Task: estimate the PW91 result for In2GaAs2Sb [I4mm] (remark: doubtful: it includes the strain energy of another functional's geometry).
Answer: formation energy 0.03 eV per atom